Sn2Si3C2Ge3 (R3m, No. 160), -1.2% biaxial strain in the (0001) plane / PBE / volume 19.6 Å³ per atom
magnesium zinc oxide (MgZnO2) (R-3m, No. 166) / AM05 / volume 9.6 Å³ per atom